Computed values

Within r2SCAN, ZrNb₇ (space group Im3̄m) is found to have a theoretical band gap of 0.00 eV.
Within r2SCAN, Ca2ScS3 (space group P-3m1) is found to have a theoretical band gap of 0.00 eV.